First-principles data

amorphous InZnO_x (In/Zn = 2/1), In atom (neighbours O at 2.11, 2.11, 2.18, 2.19 and 2.32 Å; H at 1.97 Å; nearest metal In at 3.22 Å; 1.97 Å from the defect) at an O vacancy holding one H (charge -1; as H on metal; the missing O was bonded to 3 In; nearest metals In at 1.7 Å, In at 2.3 Å, In at 2.5 Å, In at 3.0 Å and In at 3.0 Å); HSE06 on r2SCAN geometries (remark: such values missed their lab check, which had only other elements; a learned potential made the glass; the structure isn't a minimum in HSE06; it may ionize in a larger cell; metals trap two of the electrons, and in HSE06 such forms are almost never as stable as charge +1); quadrupole coupling C_Q of ¹¹⁵In 281 MHz; field-gradient asymmetry η 0.14